1. germanium (111), monolayer hydrogen-terminated (one H per top Ge atom), after 7.2 H per nm² are replaced by iodine, surface area of 1.25 nm² per cell: r2SCAN+rVV10 (remark: from a provisional projection) mean I-Ge ICOHP (added I bonded to 1 Ge) -5.17 eV, mean I-Ge bond order ICOBI (added I bonded to 1 Ge) 0.96